DFT results

Crystal	Symmetry	System	lab value	Theory	Result
chalcopyrite copper indium sulfide	I4̄2d	-	-	r2SCAN+rVV10	energy given off on taking up O2 4.09 eV per molecule; mass that the first step takes up as O2 1.5 %
Cr₂MgLi₂O₈	P3̄	-	-	DFT (r2SCAN)	density 2.77 g/cm³; energy above competing phases 12 meV/atom; cohesive energy 4.85 eV/atom
Ca₂Cs₂BrCl₅	Amm2	-	-	r2SCAN+rVV10	formation energy -2.6 eV/atom
RuRbOF₄	P2₁/m	-	-	r2SCAN+rVV10	density 4.46 g/cm³; energy above competing phases -18 meV/atom; cohesive energy 4.24 eV/atom
Li8Tc6O25	P1	start: r²SCAN	-	GW (G0W0@r2SCAN)	calculated band gap 3.9 eV
SnMnBa	P4/nmm	-	-	DFT (r2SCAN)	bulk modulus 34 GPa
W₃CuTeI₅	P1̄	-	-	r2SCAN+rVV10	volume 30 Å³/atom
SrPd2Bi2	I4/mmm	-	-	DFT (r2SCAN)	net magnetic moment 0.0 μB/atom
KBiCu2O4	P4/mmm	-	-	r2SCAN+rVV10	calculated band gap 0.2 eV
MoMn₂K₂N₄	P4₂/nnm	-	-	DFT (r2SCAN)	net magnetic moment 0.0 μB/atom
Tl2Ba3O5Br2	I4/mmm	-	-	DFT (r2SCAN)	density 6.95 g/cm³; energy above competing phases 16 meV/atom; cohesive energy 4.23 eV/atom
Na₂Mg(SO₃)₂·2H₂O	P1̄	-	-	HSE06+D3	calculated least direct gap 6.64 eV; density 2.36 g/cm³; energy above competing phases 63 meV/atom
NaCuF₃ (sodium copper trifluoride)	Pnma	-	-	DFT (r2SCAN)	density 4.10 g/cm³; energy above competing phases -9 meV/atom
FeKSiO₄	F4̄3m	-	-	r2SCAN+U+rVV10	formation energy -2.3 eV/atom
RhFeBa₃O₇	I4mm	-	-	DFT (r2SCAN)	formation energy -2.2 eV/atom
SnP₂F₂	Pm	-	-	optB86b-vdW	formation energy -1.3 eV/atom
YLiSF₂	P4mm	-	-	DFT (r2SCAN)	volume 15 Å³/atom
Eu2CoSi2O7	P-421m	-	-	r2SCANh	calculated least direct gap 1.37 eV; density 5.35 g/cm³
C₅H₃NCl₄	P1	-	-	r2SCAN+D4	volume 17 Å³/atom
La2Ir3Ge5	Ibam	-	-	DFT (r2SCAN)	formation energy -0.8 eV/atom
W₂C (ditungsten carbide)	Pnma	-	-	DFT (r2SCAN)	bulk modulus 344 GPa
Na₂ReBr₆ (sodium hexabromorhenate)	P4₂/mnm	-	-	r2SCAN+rVV10	formation energy -1.0 eV/atom
AgGaTe₂ (silver gallium telluride)	Pna2₁	-	AgGaTe2 (I-42d): cohesive energy 2.81 eV per atom (mass spectrometry); AgGaTe2 (chalcopyrite, I-42d): density 6.05 g/cm³ (X-ray)	DFT (r2SCAN)	density 5.84 g/cm³; energy above competing phases -38 meV/atom; cohesive energy 2.90 eV/atom
cubic perovskite thallium cadmium chloride	-	-	-	hybrid DFT (HSE06)	calculated band gap 3.3 eV
MoNa₂SiF₆	Fm3̄m	-	-	hybrid DFT (HSE06)	formation energy -2.2 eV/atom
KCsTeO₃	P6₃	-	-	DFT-PBE	density 3.96 g/cm³; cohesive energy 3.69 eV/atom
YReSi	P-62m	-	-	DFT (r2SCAN)	density 9.29 g/cm³; cohesive energy 5.85 eV/atom; states at Fermi level 0.89 per eV per atom
LiAgTe	P4/nmm	-	-	r2SCAN+rVV10	formation energy -0.6 eV/atom
AuCs₃C₄	I4̄m2	-	-	hybrid DFT (HSE06)	calculated least direct gap 3.35 eV; density 4.22 g/cm³; energy above competing phases 345 meV/atom
CrBaAs	P4/nmm	-	-	r2SCAN+rVV10	net magnetic moment 0.0 μB/atom
BeCu₂SiSe₄	I4̄	-	-	DFT (r2SCAN)	density 5.07 g/cm³; energy above competing phases 3 meV/atom; cohesive energy 3.81 eV/atom
alpha-cadmium sulfate	-	-	-	evGW0 from PBE	least direct gap by evGW0 6.77 eV